Simulation summary

| crystal | case | method | remark | Ga 1s XPS binding energy shift (initial-state approximation) referenced to the mean of all Ga sites in the defect-free film [eV] | initial-state Ga 1s core-level binding energy shift relative to the same atom in the defect-free structure [eV] |
|---|---|---|---|---|---|
| low-density non-crystalline InGaZnO4 (mass density 5.53 g/cm³) | Ga atom (bonded to 4 O; to 5 O without the defect; 2.07 Å from the defect) at an O vacancy holding one H (charge +1; as H on metal; the missing O was bonded to 3 Ga and 1 Zn; nearest metals Ga at 2.1 Å, Zn at 2.2 Å, Ga at 2.4 Å, Ga at 2.5 Å and Ga at 3.1 Å) | DFT (r2SCAN) | not checked against measurements; a learned potential made the glass; the structure isn't a minimum in HSE06; without the cell's charged background, about 0.2 eV higher per unit of positive charge; with the core hole its sign may differ | 0.42 | 0.52 |